Simulation summary

1. Sn on AlSb(001): r²SCAN γ_int 0.226 J m-2
2. NbB₂ in contact with In₂AsP (001): r²SCAN γ_int 1.28 J m-2
3. TiN on CdS(10-10): r²SCAN γ_int 0.656 J m-2
4. Sb in contact with Cd₂SeTe (001): r²SCAN γ_int 0.661 J m-2